Computed values

When an N atom (bonded to 3 C, and to Hf of the surface) of intact adsorbed NEt3 on hydroxylated monoclinic HfO2(-111), with 2.3 terminal OH and 2.3 bridging OH per nm² (coverage 0.76 per nm²) is calculated with PBEsol ΔSCF on r2SCAN+rVV10 geometries (remark: not checked against measurements), the core-level N 1s binding-energy shift (relative to N bonded to 3 C in gaseous NEt3) is 0.34 eV. We ran PBEsol ΔSCF on r2SCAN+rVV10 geometries on an N atom (bonded to 2 C and Si) of intact adsorbed SiH(NMe2)3 on pristine rhodium (111) substrate (areal coverage of 1.01 per square nanometer) (remark: not checked against measurements; partly dissociated, with a bond stretched by over 18%; at best metastable, as a reacted form is lower) and found that its core-level N 1s binding-energy shift (relative to N bonded to 2 C and Si in gaseous SiH(NMe2)3, after adding the adsorbate-free surface's work function) is -0.65 eV. When Sb on Si's site next to interstitial N in diamond cubic Si (space group Fd-3m) (charge 0, atom: N with 3 Si at 1.71 to 1.79 Å, part of the defect) is calculated with r2SCAN ΔSCF (remark: such values missed their lab check; one k-point can split like atoms by about 0.3 eV), the core-level N 1s binding-energy shift (relative to N on Si's site at charge -1) is -0.56 eV, the initial-state part of the N 1s shift (relative to N on Si's site at charge -1) is -0.78 eV and the final-state (screening) part of the N 1s shift (relative to N on Si's site at charge -1) is 0.22 eV. We ran r2SCAN ΔSCF on r2SCAN+rVV10 geometries on an N atom (in AlClH2N; bonded to 2 H and Al; accepting an H bond from N, donating an H bond to N) of the adsorbed product of the step N-AlMeCl* + NH3 → N-AlCl(NH2)* + CH4 (earlier: AlMe2Cl monomer binds at N-H and loses Me as CH4) on (0001) surface of β-Si$_{3}$N$_{4}$ with NH$_{2}$ and NH coverages of 6.0 and 6.0 nm⁻² (areal coverage of 0.67 per square nanometer) (remark: not checked against measurements; the product may have lower forms) and found that its core-level N 1s binding-energy shift (relative to N bonded to 3 H in gaseous NH3) is -4.55 eV, its initial-state part of the N 1s shift (relative to N bonded to 3 H in gaseous NH3) is -2.03 eV and its final-state (screening) part of the N 1s shift (relative to N bonded to 3 H in gaseous NH3) is -2.52 eV. We ran RPBE ΔSCF on r2SCAN+rVV10 geometries on an N atom (bonded to 2 C and Zr, and to Ru of the surface) of intact adsorbed ZrCp(NMe2)3 on O(2×2)/Ru(0001) surface with hcp-site O at 1/4 ML coverage (areal coverage of 0.99 per square nanometer) (remark: not checked against measurements) and found that its core-level N 1s binding-energy shift (relative to N bonded to 2 C and Zr in gaseous ZrCp(NMe2)3, after adding the adsorbate-free surface's work function) is 0.21 eV. We ran PBEsol ΔSCF on r2SCAN+rVV10 geometries on an N atom (bonded to 2 C and Hf; one of 2 alike) of intact adsorbed Hf(NMe2)4 on pristine iridium (111) substrate (areal coverage of 0.98 per square nanometer) (remark: not checked against measurements) and found that its core-level N 1s binding-energy shift (relative to N bonded to 2 C and Hf in gaseous Hf(NMe2)4, after adding the adsorbate-free surface's work function) is 0.10 eV. When an N atom (in C6H18N3Ti; bonded to 2 C and Ti, and to Mo of the surface) of the adsorbed product of the step Ti(NMe2)4 → Ti(NMe2)3* + NMe2* on Mo(110) surface with a 1/2 ML (2×1) oxygen overlayer in threefold sites (areal coverage of 0.89 per square nanometer) is calculated with RPBE ΔSCF on r2SCAN+rVV10 geometries (remark: not checked against measurements; the product may have lower forms), the core-level N 1s binding-energy shift (relative to N bonded to 2 C and Ti in gaseous Ti(NMe2)4, after adding the adsorbate-free surface's work function) is 0.33 eV. We ran r2SCAN ΔSCF on r2SCAN+rVV10 geometries on an N atom (in C9H23HfN3; bonded to 2 C and Hf) of the adsorbed product of the step O-Hf(NEtMe)3* + H → O-Hf(NEtMe)2(NMeCHMe)* + H2 (earlier: Hf(NEtMe)4 binds at O-H and loses NEtMe as HNEtMe) on α-cristobalite SiO$_{2}$ (101) with silanol number α$_{OH}$ = 4.9 nm⁻² (single silanols) (areal coverage of 0.61 per square nanometer) (remark: not checked against measurements; the product may have lower forms) and found that its core-level N 1s binding-energy shift (relative to N bonded to 2 C and Hf in gaseous Hf(NEtMe)4) is -0.12 eV, its initial-state part of the N 1s shift (relative to N bonded to 2 C and Hf in gaseous Hf(NEtMe)4) is 0.43 eV and its final-state (screening) part of the N 1s shift (relative to N bonded to 2 C and Hf in gaseous Hf(NEtMe)4) is -0.55 eV. When an N atom (bonded to 3 F, and to Ti of the surface) of intact adsorbed NF3 on bare C54-TiSi2(001) (coverage 0.64 per nm²) is calculated with RPBE ΔSCF on r2SCAN+rVV10 geometries (remark: not checked against measurements; the thin slab distorts; the surface is metastable, as it has a lower form; at best metastable, as a reacted form is lower), the core-level N 1s binding-energy shift (relative to N bonded to 3 F in gaseous NF3, after adding the adsorbate-free surface's work function) is -5.39 eV. When an N atom (bonded to 2 Si at 1.64 to 1.66 Å with an angle of 117°; 2.7 Å from the defect's centre; 3.5 Å into the amorphous Si3N4 from the interface at the Ga face (0001) of GaN) at an N vacancy (charge +1; 5.1 Å into the amorphous Si3N4 from the interface at the Ga face (0001) of GaN) in a stack of Si3N4 on the polar faces of GaN is calculated with HSE06 ΔSCF (remark: atoms' shifts narrowly missed their lab check; one small model of the interface; includes a wider rearrangement of the stack; atoms move off their sites), the core-level N 1s binding-energy shift (relative to the same atom without the defect) is -1.63 eV. We ran PBEsol ΔSCF on r2SCAN+rVV10 geometries on an N atom (bonded to 2 C and Al) of intact adsorbed Al(NMe2)3 on clean NiAl(110) (areal coverage of 1.08 per square nanometer) (remark: not checked against measurements; the hole is probably overscreened in this small cell) and found that its core-level N 1s binding-energy shift (relative to N bonded to 2 C and Al in gaseous Al(NMe2)3, after adding the adsorbate-free surface's work function) is -1.05 eV. When the V$_{\mathrm{Ga}}$–Sn$_{\mathrm{Ga}}$ complex in wurtzite gallium(III) nitride (charge -2, atom: N with 2 Ga at 1.87 Å and 1 Sn at 1.96 Å, 2.0 Å from the defect) is calculated with r2SCAN ΔSCF (remark: such values missed their lab check), the core-level N 1s binding-energy shift (relative to the perfect crystal) is -1.62 eV, the initial-state part of the N 1s shift (relative to the perfect crystal) is -1.60 eV and the final-state (screening) part of the N 1s shift (relative to the perfect crystal) is -0.02 eV. When an N atom (bonded to 2 H and C) of intact adsorbed aniline on clean (010) face of orthorhombic NiSi (Pnma, shortest axis b) (areal coverage of 0.89 per square nanometer) is calculated with r2SCAN ΔSCF on r2SCAN+rVV10 geometries (remark: not checked against measurements; the thin slab distorts; the surface is metastable, as it has a lower form), the core-level N 1s binding-energy shift (relative to N bonded to 2 H and C in gaseous aniline, after adding the adsorbate-free surface's work function) is -0.55 eV, the initial-state part of the N 1s shift (relative to N bonded to 2 H and C in gaseous aniline, after adding the adsorbate-free surface's work function) is 2.27 eV and the final-state (screening) part of the N 1s shift (relative to N bonded to 2 H and C in gaseous aniline, after adding the adsorbate-free surface's work function) is -2.82 eV. We ran r2SCAN ΔSCF on the H$_{\mathrm{i}}$–V$_{\mathrm{N}}$ complex in sinoite (disilicon dinitride oxide) (charge -2, atom: N with 3 Si at 1.68 to 1.93 Å, 2.5 Å from the defect) (remark: such values missed their lab check) and found that its core-level N 1s binding-energy shift (relative to the perfect crystal) is -2.48 eV, its initial-state part of the N 1s shift (relative to the perfect crystal) is -2.16 eV and its final-state (screening) part of the N 1s shift (relative to the perfect crystal) is -0.32 eV. When an N atom (in C6H18N3Zr; bonded to 2 C and Zr, and to Zr of the surface; N-C 1.46 to 1.47 Å, N-Zr 2.22 Å, N-surface Zr 2.37 Å) of reacted Zr(NMe2)4 (split into C6H18N3Zr (on O and Zr) and C2H6N (on Zr)) on bare monoclinic ZrO2(-111) (coverage 0.75 per nm²) is calculated with r2SCAN ΔSCF on r2SCAN+rVV10 geometries (remark: not checked against measurements; other products may be lower), the core-level N 1s binding-energy shift (relative to N bonded to 2 C and Zr in gaseous Zr(NMe2)4) is -0.02 eV, the initial-state part of the N 1s shift (relative to N bonded to 2 C and Zr in gaseous Zr(NMe2)4) is 1.04 eV and the final-state (screening) part of the N 1s shift (relative to N bonded to 2 C and Zr in gaseous Zr(NMe2)4) is -1.06 eV. When an N atom (in C4H12NSi; bonded to 2 C and Si; accepting an H bond from O) of the adsorbed product of the step O-H* + SiMe2(NMe2)2 → O-SiMe2(NMe2)* + HNMe2 on hydroxylated alpha-phase Al$_{2}$O$_{3}$ (0001) with 15.3 × 10¹⁴ bridging OH groups per cm² (areal coverage of 0.73 per square nanometer) is calculated with r2SCAN ΔSCF on r2SCAN+rVV10 geometries (remark: not checked against measurements; the product may have lower forms), the core-level N 1s binding-energy shift (relative to N bonded to 2 C and Si in gaseous SiMe2(NMe2)2) is -0.70 eV, the initial-state part of the N 1s shift (relative to N bonded to 2 C and Si in gaseous SiMe2(NMe2)2) is 0.12 eV and the final-state (screening) part of the N 1s shift (relative to N bonded to 2 C and Si in gaseous SiMe2(NMe2)2) is -0.82 eV. We ran PBEsol ΔSCF on r2SCAN+rVV10 geometries on an N atom (in C2H8NSi; bonded to 2 C and Si, and to Zn of the surface) of reacted SiH3(NMe2) (split into C2H8NSi (on O and Zn) and H (on Ga)) on bare amorphous InGaZnO4 (coverage 0.86 per nm²) (remark: not checked against measurements; one small patch, and a learned potential made the glass; other products may be lower) and found that its core-level N 1s binding-energy shift (relative to N bonded to 2 C and Si in gaseous SiH3(NMe2)) is 1.08 eV. We ran PBEsol ΔSCF on r2SCAN+rVV10 geometries on an N atom (bonded to 2 H and C, and to Si of the surface) of intact adsorbed MeNH2 on pristine CoSi$_{2}$(111) terminated by a complete Si–Co–Si triple layer (areal coverage of 0.91 per square nanometer) (remark: not checked against measurements) and found that its core-level N 1s binding-energy shift (relative to N bonded to 2 H and C in gaseous MeNH2, after adding the adsorbate-free surface's work function) is 0.97 eV. When an N atom (bonded to 4 Si at 1.78 to 1.98 Å; 3.0 Å from the defect's centre; 1.8 Å into the amorphous Si3N4 from the interface) at an N vacancy (charge 0; spin moment 1 μB; 3.3 Å into the amorphous Si3N4 from the interface) in a stack of Si$_{3}$N$_{4}$/Si(001) is calculated with PBEsol ΔSCF on HSE06 geometries (remark: atoms' shifts narrowly missed their lab check; one small model of the interface; the mean of any spin-split line), the core-level N 1s binding-energy shift (relative to the same atom without the defect) is -0.14 eV. When an N atom (in C9H17HfN2; bonded to 2 C and Hf, and to Ti of the surface; one of 2 alike) of the adsorbed product of the step HfCp(NMe2)3 → Hf(C5H5)(NMe2)2* + NMe2* on bare TiN(100) (coverage 0.86 per nm²) is calculated with RPBE ΔSCF on r2SCAN+rVV10 geometries (remark: not checked against measurements; the program warned about the relaxation's electronic state; the product may have lower forms; the hole is probably overscreened in this small cell), the core-level N 1s binding-energy shift (relative to N bonded to 2 C and Hf in gaseous HfCp(NMe2)3, after adding the adsorbate-free surface's work function) is -1.13 eV. When an N atom (in C11H24HfN3; bonded to H, 2 C and Hf) of reacted HfCp(NMe2)3 (turned into C11H24HfN3 (with H from the slab, on O)) on hydroxyl-covered anatase TiO$_{2}$(001) with a terminal OH density of 4.7 × 10¹⁴ cm⁻² (areal coverage of 0.78 per square nanometer) is calculated with HSE06 ΔSCF on r2SCAN+rVV10 geometries (remark: not checked against measurements; the real surface's full reconstruction is left out; other products may be lower), the core-level N 1s binding-energy shift (relative to N bonded to 2 C and Hf in gaseous HfCp(NMe2)3) is 2.20 eV. When an N atom (bonded to 2 C and Zr) of intact adsorbed Zr(NEtMe)4 on bare MgO(100) (coverage 0.71 per nm²) is calculated with HSE06 ΔSCF on r2SCAN+rVV10 geometries (remark: not checked against measurements), the core-level N 1s binding-energy shift (relative to N bonded to 2 C and Zr in gaseous Zr(NEtMe)4) is -0.93 eV. When an N atom (bonded to H and 2 C, and to Ru of the surface) of intact adsorbed HNEt2 on clean RuAl(110) (areal coverage of 1.00 per square nanometer) is calculated with r2SCAN ΔSCF on r2SCAN+rVV10 geometries (remark: not checked against measurements), the core-level N 1s binding-energy shift (relative to N bonded to H and 2 C in gaseous HNEt2, after adding the adsorbate-free surface's work function) is 0.36 eV, the initial-state part of the N 1s shift (relative to N bonded to H and 2 C in gaseous HNEt2, after adding the adsorbate-free surface's work function) is 2.94 eV and the final-state (screening) part of the N 1s shift (relative to N bonded to H and 2 C in gaseous HNEt2, after adding the adsorbate-free surface's work function) is -2.58 eV.